Computed values

* Al2Co (P4/mmm, no. 123): optB88-vdW density of states within about 0.4 eV of the Fermi level 0.446 states/eV per atom
* GaAlAs2 (P1), Te substituting for As (site 1 of 6), 1 in 12: MACE-MPA-0 (machine-learned potential) substitution energy 0.32 eV
* Ge7Si7C2 (P1, no. 1), B substituting for C (next to 4 Si), substituted fraction x = 1/4: HSE06 hybrid DFT substitution energy -1.26 eV
* Ni5Pt4Mn (P4/m, no. 83), neutral Pt vacancy defect, 30-atom simulation cell: DFT (PBEsol) density of states within about 0.4 eV of the Fermi level 1.385 states/eV per atom, spin polarisation near the Fermi level -17.93 %, net spin moment of the cell 22.25 μB, largest spin moment on one atom 3.386 μB
* Sc5CN4 (I4/m, no. 87), (001) surface plane, 6.7 Å thin film: rev-vdW-DF2 (remark: doubtful: it includes the strain energy of another functional's geometry) surface energy 1.52 J/m2
* In10N2As5PSb2 (Pm, no. 6): HSE06 hybrid DFT computed band gap 0.00 eV
* NbBa2O4 (I4/mmm, no. 139), (001) surface plane, 13.2 Å thin film: r2SCAN meta-GGA density of states within about 0.2 eV of the Fermi level 0.419 states/eV per atom
* HgCaBr2 (R-3m, no. 166), (11-20) surface plane, 10.4 Å thin film: HISS electron affinity 2.22 eV
* GaRuMg2 (P6_3/mmc, no. 194), (10-10) surface plane, 3.7 Å thin film: r2SCAN meta-GGA density of states within about 0.2 eV of the Fermi level 0.370 states/eV per atom
* Ge8SSe5Te2 (Pm, no. 6), Sb substituting for Ge (site 6 of 8), substituted fraction x = 1/16: SCAN computed widest gap near the Fermi level 0.384 eV, computed gap between filled and empty levels 0.000 eV
* MoZrTi2Se6S2 (C2, no. 5): PET-OMat-S (machine-learned potential) (remark: doubtful: it includes the strain energy of another functional's geometry) formation energy -1.01 eV/atom
* K4Cu2SbBi (Amm2, no. 38), Zn substituting for Cu, substituted fraction x = 1/8: r2SCAN meta-GGA (remark: doubtful) substitution energy 0.22 eV
* Ni3MnMg2 (P6_3/mmc, no. 194): PBEsol+SOC net magnetic moment 0.62 μB/atom
* BiGaZr6 (Pm-3, no. 200), Sc substituting for Zr, substituted fraction x = 1/24: BEEF-vdW (remark: doubtful: it includes the strain energy of another functional's geometry) substitution energy -0.08 eV
* tantalum disilicide (TaSi2) (P3_112, no. 151), Al substituting for Ta, substituted fraction x = 1/9: HSE06 hybrid DFT (remark: doubtful: the average over energy may be far from the value at the Fermi level itself, and can even change the other way) density of states within about 0.4 eV of the Fermi level 0.229 states/eV per atom
* Mo3TaS6Te2 (Cm, no. 8): HSE06+D3(BJ) density of states within about 0.4 eV of the Fermi level 0.196 states/eV per atom
* As2Se3 (C2/m), Pd substituting for As (6-fold site), 1 in 12: rVV10 (remark: doubtful: the moment doesn't fit the electron count, so bands are partly filled on this k-mesh) net spin moment of the cell 0.667 μB, largest spin moment on one atom 0.205 μB
* Zn4Rh2GeSi (P-6m2, no. 187), neutral Ge self-interstitial, 32-atom supercell, referenced to the pure elements: r2SCAN meta-GGA formation energy 2.16 eV
* barium divanadate (Ba2V2O7) (C2/m, no. 12), (110) surface plane, 12.3 Å thin film: HSE12s (remark: doubtful: it includes the strain energy of another functional's geometry) surface energy 0.41 J/m2
* GaIn2P2As (Cm, no. 8), (010) surface plane, 4.1 Å thin film: DFT (PBEsol) ionization energy 5.33 eV
* Al4CN2O (I-42m), neutral C-on-N antisite, 40-atom cell: AM05 net spin moment of the cell 0.998 μB, largest spin moment on one atom 0.206 μB
* PdNi2 (P-3m1), (10-10) surface, 6.7 Å film: r2SCAN meta-GGA density of states within about 0.2 eV of the Fermi level 0.885 states/eV per atom, spin polarisation near the Fermi level -63.20 %, largest spin moment on one atom 1.122 μB
* Al6CoGe2 (P-62m, no. 189): DFT (PBEsol) density of states within about 0.2 eV of the Fermi level 0.234 states/eV per atom
* Al2Co2RhIrMn2 (P-4m2, no. 115), neutral antisite Co on the Al sublattice, 32-atom simulation cell: DFT (PBEsol) density of states within about 0.4 eV of the Fermi level 0.678 states/eV per atom, spin polarisation near the Fermi level 43.40 %, net spin moment of the cell 36.3 μB, largest spin moment on one atom 3.037 μB
* GeCu2O4 (Fddd, no. 70): mBJ computed widest gap near the Fermi level 2.642 eV, computed gap between filled and empty levels 2.642 eV
* Ru4Ni (I4/mmm, no. 139): DFT (PBEsol) density of states within about 0.4 eV of the Fermi level 1.165 states/eV per atom
* Ni2CuTeO6 (R3, no. 146), neutral antisite Ni on the Te sublattice, 40-atom supercell, referenced to the pure elements: r2SCAN+rVV10 (remark: doubtful: the cells may be in different spin or electronic states, so their differences needn't come from the stated change) formation energy 1.55 eV
* CuNb2CS2 (P3m1, no. 156), (11-20) surface plane, 6.6 Å thin film: DFT-LDA work function 4.63 eV
* AlFe2Ti (P4/mmm, no. 123), Cd substituting for Al, x_Cd = 25%: DFT-LDA density of states within about 0.4 eV of the Fermi level 0.954 states/eV per atom, net spin moment of the cell 3.941 μB, largest spin moment on one atom 0.633 μB
* Ge2C (I4_1/amd, no. 141), (110) surface plane, 3.7 Å thin film: HSE06 hybrid DFT computed band gap 0.00 eV
* In2Ag2GeO6 (C2/m, no. 12): r2SCAN+D3(BJ)-ATM volume 14.4 Å³/atom
* V6CoPd (Pm-3): optB88-vdW (remark: doubtful: it includes the strain energy of another functional's geometry) energy of mixing from V3Co and V3Pd in the Pm-3n structure 15.65 meV/atom